Formula  Theory  Remark  Result  lab value
film of Al on ZnSe(110)  r2SCAN with HSE06 band edges  this method failed a lab check: a barrier's change between two contacts on one III–V crystal; this method failed a lab check: a barrier's change between two nitrides or other such compounds on Si or Ge  n-type barrier height 0.43 eV; p-type barrier height 1.86 eV  Al on ZnSe: Schottky barrier for electrons = 0.74 eV (300 K, n-type), Schottky barrier for holes = 1.94 eV (interface Fermi level above valence-band maximum)
LaBi(100)/Si2CN4(100) stack  r2SCAN+rVV10 with HSE06 band edges  this method failed a lab check: a barrier's change between two metals on one substrate  n-type barrier height 2.99 eV; p-type barrier height 2.78 eV  -
Al3Sc(111) on GaPO4(01−12) (berlinite structure)  r2SCAN+rVV10 with HSE06 band edges  -  n-type barrier height 1.79 eV  -
film of Sc5Si3 on Si(110), with Te segregation  r2SCAN with HSE06 band edges  this method failed its lab check  n-type barrier height 0.17 eV; p-type barrier height 0.95 eV  -
film of YIr on AlGaN2(000-1)  r2SCAN with HSE06 band edges  this method failed its lab check  n-type barrier height 1.80 eV; p-type barrier height 2.39 eV  -
NdTe(100)/La2SiO5(010) stack  r2SCAN+rVV10 with HSE06 band edges  this method failed a lab check: a barrier's change between two metals on one substrate; 4f levels left out  n-type barrier height 1.44 eV; p-type barrier height 4.80 eV  -
WSi2 on 4H-SiC(000-1)  r2SCAN with HSE06 band edges  this method failed its lab check  n-type barrier height 1.64 eV; p-type barrier height 1.49 eV  -
ZrB2 on InAlAs2(001)  r2SCAN with HSE06 band edges  this method failed a lab check: a barrier's change between two contacts on one III–V crystal; this method failed a lab check: a barrier's change between two nitrides or other such compounds on Si or Ge  n-type barrier height 0.46 eV; p-type barrier height 0.90 eV  -